Within r2SCAN-D4/SMD//B3LYP-D4, the aqueous oxidation of the Si-Sb bond of SiH2(OH)-SbH2 (a cluster model of antimony-doped silicon) by H2O2 with NH3 (microsolvated by 3 additional waters, 1 M etchant with its components preassociated, oxidation via a stepwise route) (remark: this method missed its lab check) is found to have a Gibbs energy of the reactant complex relative to the separated reactants (25 °C) of 12.8 kJ/mol, a Gibbs energy of the first transition state relative to the separated reactants (Si-O forms, 25 °C) of 42.1 kJ/mol, a Gibbs energy of the first intermediate relative to the separated reactants (adduct, 25 °C) of 24.4 kJ/mol, a Gibbs energy of the second intermediate relative to the separated reactants (with the bond broken and a new group on the center, 25 °C) of 17.0 kJ/mol, a Gibbs energy of the third transition state relative to the separated reactants (Sb-O forms, O-O breaks and H transfer, 25 °C) of 27.9 kJ/mol and a Gibbs energy of the product complex relative to the separated reactants (25 °C) of -408.1 kJ/mol.